DFT results

crystal; space group; case; method; grain-interior phonon thermal conductivity parallel to a at 100 nm grain size [W/(m·K)]; κ_L ∥ b (within one 100 nm grain) [W/(m·K)]; lattice thermal conductivity along the c axis within a single 100 nm grain [W/(m·K)]
YSiBO5; P31, no. 144; at 600 kelvin; r2SCAN; 1.8; 1.8; 3.0
CdI2-type VI2; -; at 300 kelvin; r²SCAN+U+rVV10; 7.6; 7.6; 0.64
LiCaSb; Pnma, no. 62; at 300 kelvin; r2SCAN; 2.6; 3.0; 2.0
LiYbP4O12; C2/c, no. 15; at 600 kelvin; r2SCAN; 1.3; 1.4; 1.1
ErS2; P21/c, no. 14; at 300 kelvin; r2SCAN; 1.7; 2.1; 1.9
Au3ScO6; P-1, no. 2; at 600 kelvin; r2SCAN; 3.0; 4.3; 3.7
Sr2Ni(BO3)2; C2/m; at 300 K; r²SCAN+U; 3.3; 3.4; 2.7
InSbSe; Cm, no. 8; at 600 kelvin; r²SCAN+rVV10; 0.33; 2.2; 0.66
Ba2MnSi2O7; P-421m, no. 113; at 300 kelvin; r²SCAN+U; 1.8; 1.8; 1.5
Sr3V(BO3)3; R-3; at 600 K; r²SCAN+U; 1.2; 1.2; 1.8
Cr2MoSiO6; P1, no. 1; at 300 kelvin; r²SCAN+U; 6.3; 6.7; 7.3
ZnScRhO4; Imma, no. 74; at 300 kelvin; r2SCAN; 13; 13; 8.4
Ca4As2S; I-42d, no. 122; at 300 kelvin; r2SCAN; 1.6; 1.6; 2.0
Fe(SeO3)F; P21/c, no. 14; at 300 kelvin; r²SCAN+U; 3.0; 2.5; 3.8
Ca2MgSbAs; Cmc21; at 600 K; r²SCAN+rVV10; 1.6; 0.96; 1.1
Ca2MnTiO6; P21/c, no. 14; at 600 kelvin; r²SCAN+U; 3.4; 3.4; 3.5